Computed values

- InCu (space group P6₃/mmc): BEEF-vdW lowest optical phonon at the zone centre (negative if imaginary) 91.21 cm⁻¹
- thortveitite-type Sc₂Ge₂O₇ (space group C2/m), under biaxial strain of -3% in the (100) plane: r2SCAN longest distance from Sc to its first shell of neighbours 2.173 Å, strain normal to the (100) plane 2.909 %